Computed values

| Compound | Space group | System | Method | Calculated smallest direct gap [eV] |
|---|---|---|---|---|
| C$_{10}$H$_{6}$B$_{2}$F$_{4}$N$_{4}$ | C2/m, monoclinic | 2 GPa | GW (G0W0@r2SCAN) | 6.489 |